compound	space group	system	method	remark	result
gaseous InH2F	-	name: fluorodihydridoindium	binary-encounter-Bethe (BEB) theory on G0W0 levels//ωB97X-D3(BJ)	not checked against measurements	electron energy at the peak of the ionization cross section 96 eV
initially clean Mo(110) with 1.2 F atoms added per nm²	-	recoil ejection of Mo from the surface, Mo given 8.21 eV along the outward surface normal, 10 Mo-Mo and 1 Mo-F bonds to the rest of the surface, Δz = 1.48 Å below the highest atom, 0.84 nm² cell, 0 K, single run	r²SCAN molecular dynamics	-	gain in potential energy (at 137.67 fs) 6.77 eV; gain in potential energy (at 176.9 fs) 6.79 eV; gain in potential energy (at 225.93 fs) 7.22 eV
interstitial O near the interface of orthorhombic Hf0.5Zr0.5O2(100) on amorphous SiO2	-	0.4 Å into the orthorhombic Hf0.5Zr0.5O2 from interface 2, bonded to 1 Hf + 1 Si + 1 Zr at charge +2, bonded to 1 Hf + 1 Si + 1 Zr at charge -2	HISS	one site in one model; a metastable level in HSE06; the defect moves or rebonds away from this site; the same calculation in HSE06 missed its lab check	transition level above valence band of orthorhombic Hf0.5Zr0.5O2 (0/-1) 4.04 eV; transition level above valence band of orthorhombic Hf0.5Zr0.5O2 (-1/-2) 1.99 eV
wurtzite AlN	-	Ca on the Al site paired with the N vacancy, charge +1, spin 1/2, about Cs symmetry, nucleus: N with 4 Al at 1.85 to 1.93 Å, 1.85 Å from the atom with the most spin, mean of 2 alike	PBEsol on HSE06 geometries	-	isotropic ¹⁴N hyperfine coupling a 4.74 MHz; axial ¹⁴N hyperfine coupling b (A∥ = a + 2b) 1.00 MHz; quadrupole coupling eQVzz/h of ¹⁴N 0.54 MHz; net spin on the atom (in its Voronoi cell) 0.020 electrons
monoclinic ZrO2	P21/c, #14	Cl on the O site paired with Ga on the Zr site, charge -1, spin 1/2, on the O site with 3 Zr at a mean 2.09 Å, about C1 symmetry, nucleus: Zr with 6 O at 2.12 to 2.29 Å and 1 Cl at 2.51 Å, with the most spin	HSE06	hardly checked against measurements for such a metal; this charge is never the stable one; the orbital term is left out, and may be large; the isotropic part lacks core polarization	axial ⁹¹Zr hyperfine coupling b (A∥ = a + 2b) -11.2 MHz
GaN(10-10) fully covered with Ga–NH2 and N–H groups (one adsorbate per top-layer Ga or N)	-	band of the bend of NH bonded to three Ga (2 modes per cell) at the reacting site after the step N-H* + HfCl4 → N-HfCl3* + HCl, slab model with a cell area of 1.0 nm²	PBEsol	not checked against measurements; the product may have lower forms; rough, from few k-points	infrared intensity (per cell, summed over both in-plane directions) 240 km/mol
wurtzite ZnO	P63mc	Mn on Zn's site, charge +1, 4 unpaired electrons, no free-carrier scattering, 1e20 defects/cm³	HSE06 (partly with r²SCAN force constants) + T-matrix and Boltzmann transport	the same calculation in r2SCAN missed its lab check on dopants that give free carriers; the defect's scattering is probably a little low; leaves out scattering by the defect's spin or reorientation; from a small supercell, whose images affect the defect strongly; the longest shear waves are probably too slow	mean phonon-defect scattering rate (0.5 THz) 0.094 ns⁻¹; mean phonon-defect scattering rate (1 THz) 1.1 ns⁻¹
bare Ir(111)	-	band of the symmetric C-H stretch of CH2 bonded to C and Zn (one mode per cell) at the reacting site before the step ZnEt* → Zn* + Et* (earlier: ZnEt2 dissociates at its bond to Et), 1.0 nm² cell	rev-vdW-DF2	not checked against measurements	infrared intensity (per cell, field normal to the surface) 2.3 km/mol
gas-phase oxidative addition TaHCp2 + N2H4 → TaH(NH2)2Cp2	-	-	r²SCAN-D4//ωB97X-D3(BJ)	the same calculation in ωB97M-V missed its lab check on activation energies; strong spin-orbit coupling is left out	transition-state enthalpy at 298 K (relative to the separated reactants, triplet path, step 2 of 2) 107.7 kJ/mol
GaP (F-43m) with 6.25% of the Ga atoms replaced by Sn (1.5×10²¹ cm⁻³)	-	without spin-orbit coupling, periodic arrangement of neutral dopant atoms, undoped bulk r2SCAN cell dimensions	TASK on r²SCAN geometries	the same calculation in HSE06 missed its lab check	calculated change in the band gap on doping (between the host-like band edges) -0.141 eV
the gas-phase ligand exchange Hf(N(CH3)2)3Cp + Zn(C2H5)2 → Hf(N(CH3)2)2(C2H5)Cp + Zn(N(CH3)2)(C2H5)	-	-	collision-limit rate theory on PW6B95-D3(BJ)//ωB97X-D3(BJ)	not checked against measurements; no saddle was found, and the real rate may be far lower; one step's saddle wasn't found in DFT	log10 of an upper bound on the rate constant in cm³ molecule⁻¹ s⁻¹ (100 °C, high-pressure limit) -18.5; log10 of an upper bound on the rate constant in cm³ molecule⁻¹ s⁻¹ (200 °C, high-pressure limit) -16.5; log10 of an upper bound on the rate constant in cm³ molecule⁻¹ s⁻¹ (300 °C, high-pressure limit) -15.2; log10 of an upper bound on the rate constant in cm³ molecule⁻¹ s⁻¹ (400 °C, high-pressure limit) -14.2
C	Fd-3m, #227	substitutional S dopant paired with the H interstitial, lowest-energy configuration for each charge state	HSE06	-	lowest principal value of the elastic dipole (positive if it expands the crystal) (charge -1, Fermi level at the valence band top) 13.7 eV; middle principal value of the elastic dipole (positive if it expands the crystal) (charge -1, Fermi level at the valence band top) 22.2 eV; highest principal value of the elastic dipole (positive if it expands the crystal) (charge -1, Fermi level at the valence band top) 63.1 eV
dissociation of adsorbed SiH3N(CH3)2 into SiH2N(CH3)2* and H* on Si-terminated CoSi2(111) bearing 1.8 PF3 per nm²	-	periodic surface cell of 1.12 square nanometres	harmonic transition-state theory on rev-vdW-DF2	this method missed its lab check on clean surfaces' barriers; any barrier to entering the layer is left out; may be too fast, as any rise to the separated fragments isn't counted	log10 of the reaction probability per collision from the gas (300 °C, if the layer doesn't block it) -2.2
AlN constrained to the flat-layered hexagonal structure with Y (25% of total cations) progressively filling consecutive cation layers stacked along [0001]	-	fully relaxed Al36Y12N48 supercell	r²SCAN+rVV10	-	volume per cation site 23.77 Å³; c/a ratio 1.189
a shorted capacitor of polar (Pca21) ZrO2 (111) between Ru(0001) electrodes	-	6 cation planes thick, hcp Ru strained to fit the film, abrupt single-domain model, polarization counted from cubic fluorite, with 1/2 N added for each outermost cation at its top interface, polarized toward the top interface	PBEsol on r²SCAN+rVV10 geometries	not checked against measurements	shift of the top interface's electron barrier from the stoichiometric interface's 0.18 eV
pristine Co(0001)	-	surface Co atom (bonded to 9 Co, and to Cl of the adsorbate; level with the adsorbate-free surface's top heavy atom; one of 8 alike) beside reacted WCl6 (split into Cl4W (on Co) and 2 × Cl (on Co)), coverage 1.19 × 10¹⁴ cm⁻²	PBEsol ΔSCF on r²SCAN+rVV10 geometries	its lab check passed, but had no case like this; its calibration, in a metal, may not carry over; other products may be lower; about the mean of a spin-split line	core-level Co 2p3/2 binding energy (from the Fermi level, calibrated to one measured line) 778.10 eV
hydrogen-terminated silicon (110) with one Si-H bond per top-layer atom	-	etch step (*Si)(*SiH)2SiH + F2(g) → (*Si)(*SiH)2SiF + HF(g) (F2 replacing H), lateral cell size: 1.25 nm²	HSE06-D3(BJ)//r²SCAN+rVV10	its k-points omit Γ, so the gap may be too wide	calculated gap of the thin slab with its surface states (before the step) 2.51 eV; highest occupied level of the slab (before the step, relative to vacuum) -5.54 eV; lowest unoccupied level of the slab (before the step, relative to vacuum) -3.03 eV; calculated gap of the thin slab with its surface states (after the step, with any gaseous product gone) 2.51 eV; highest occupied level of the slab (after the step, with any gaseous product gone, relative to vacuum) -5.69 eV; lowest unoccupied level of the slab (after the step, with any gaseous product gone, relative to vacuum) -3.18 eV
initially bare Si0.5Ge0.5(100), with buckled dimers (p(2×2)), after adsorbing 8.2 Cl per nm²	-	reaction HCl(g) → Cl(surface) + 1/2 H2(g), 1.23 nm² cell	r²SCAN+rVV10	this method missed its lab check on metals; a rebuilt layer, which a real surface needn't reach; one random arrangement of the alloy	mean reaction energy (from zero up to this coverage) -1.37 eV
splitting of the Si–O linkage of Si(NH2)(OH)2-OSiH3 (a molecular model of silicon oxynitride) by the H2F3⁻ anion in aqueous media	-	1 M etchant, 3 more waters treated explicitly, associative channel	ωB97M-V/C-PCM//B3LYP-D4	this method missed its lab check; the change with temperature is unreliable; probably overstates the barrier, as another protonated group would leave first	log10 of the Eyring rate per bond in s⁻¹ (80 °C, 1 mol/L of etchant) 5.9
Ru(0001), with a quarter layer of O in hcp hollows (2×2)	-	Si atom (in Cl3Si; bonded to 3 Cl, and to 2 Ru of the surface) of the adsorbed product of the step Si2Cl6 → SiCl3* + SiCl3* (SiCl3 = trichlorosilyl), coverage 0.99 per nm²	PBEsol ΔSCF on r²SCAN+rVV10 geometries	not checked against measurements; the product may have lower forms	core-level Si 2p3/2 binding-energy shift (relative to Si bonded to 3 Cl and Si in gaseous Si2Cl6, after adding the adsorbate-free surface's work function) -2.17 eV
α-cristobalite SiO2(101) with 4.9 Q3 silanols (single Si-OH) per nm²	-	reaction O-H* + SiMe3(OMe) + NH3 → O-SiMe3* + MeOH + NH3 (first ligand exchange), 1.63 nm² simulation cell	r²SCAN+rVV10	this method missed its lab check on barriers; a higher saddle may lie on the way; a lower path may exist; the saddle covers only a later part of the step; the saddle covers only part of the step	reverse barrier (from the adsorbed products) 1.18 eV
a Si dangling bond (backed by three Si) near the interface of SiO2 on Si(001) (model 3)	-	0.8 Å into the Si from interface 2, total charge 0, reaction: Si• + HF → Si-F + H	r²SCAN	one path at one site in one model; the released atom ends up bonded, not free; the products have a lower arrangement; not checked against measurements	reverse barrier 1.41 eV; reaction energy (final less initial state) -0.37 eV
the gas-phase protolysis NbH3Cp2 + HI → NbH2Cp2I + H2	-	-	PBE0-D3(BJ)//ωB97X-D3(BJ)	the same calculation in ωB97M-V missed its lab check on activation energies	activation enthalpy at 298 K (from separated reactants, singlet path) 34.7 kJ/mol
Al (single atom) / free-standing pristine 1L 1T-ZrS2	-	-	HSE06+rVV10 on r²SCAN+rVV10 geometries	not checked against measurements; may not be converged	barrier to pass through the sheet from its deepest site 2.99 eV